First-principles data

With r2SCAN+SOC, we obtain for the (110) surface plane of HNZr in F-43m (7.0 Å film) (remark: doubtful: it includes the strain energy of another functional's geometry) a surface formation energy of 1.4 J m⁻².

With r2SCAN, we obtain for the (100) surface plane of MnRbSe2 in I-4m2 (7.9 Å film) a surface formation energy of 0.4 J m⁻².

Calculations on the (100) surface plane of AsTeU in P4/nmm (6.1 Å film) with LDA yield a surface formation energy of 1.2 J m⁻².

With HSE12s, we obtain for the (0001) surface plane of Al4Co2Ir in R-3m (19.4 Å film) (remark: doubtful: it includes the strain energy of another functional's geometry) a surface formation energy of 2.0 J m⁻².

Calculations on the (001) surface plane of AlFe in Imma (16.3 Å film) with MS-PBEl (remark: doubtful: it includes the strain energy of another functional's geometry) yield a surface formation energy of 1.6 J m⁻².

With MACE-MPA-0 (machine-learned potential), we obtain for the (010) surface of Pb2SnS3 in Pmmn (6.2 Å film) a surface formation energy of 0.4 J m⁻².

Calculations on the (110) surface plane of MnRh3Zr4 in P4/mmm (11.4 Å film) with MACE-MPA-0 (machine-learned potential) yield a surface formation energy of 1.5 J m⁻².

With r2SCAN+SOC, we obtain for the (11-20) surface of HgZn3S3Te in P3m1 (4.0 Å film) (remark: doubtful: it includes the strain energy of another functional's geometry) a surface formation energy of 0.2 J m⁻².

With r2SCAN, we obtain for the (100) surface plane of HfO4W in P4/nmm (5.3 Å film) (remark: doubtful: the cells may differ in a second way, such as a distortion that only some of them made, so their differences needn't come from the stated change) a surface formation energy of 1.9 J m⁻².

Calculations on the (101) surface plane of LuPb2 in I4/mmm (14.5 Å film) with LDA (remark: doubtful: it includes the strain energy of another functional's geometry) yield a surface formation energy of 0.8 J m⁻².

With PET-OMAD-S (machine-learned potential), we obtain for the (100) surface plane of BiPt2Y2 in P4/mbm (11.8 Å film) a surface formation energy of 1.2 J m⁻².

Calculations on the (001) surface plane of Au6BiSn2 in C2/c (7.0 Å film) with r2SCAN+D3(BJ) (remark: doubtful: it includes the strain energy of another functional's geometry) yield a surface formation energy of 0.7 J m⁻².

With PBEsol, we obtain for the (11-20) surface plane of CGaTi2 MAX phase (4.6 Å film) a surface formation energy of 2.6 J m⁻².

With r2SCAN, we obtain for the (010) surface plane of HgNaSe in C2/m (5.4 Å film) a surface formation energy of 0.2 J m⁻².

With MS-B86bl, we obtain for the (0001) surface plane of MoPd2 in R-3m (6.7 Å film) a surface formation energy of 1.1 J m⁻².

Calculations on the (10-10) surface of Li2BaMg2Si2 in R-3m (6.5 Å film) with BLYP (remark: doubtful: it includes the strain energy of another functional's geometry) yield a surface formation energy of 0.8 J m⁻².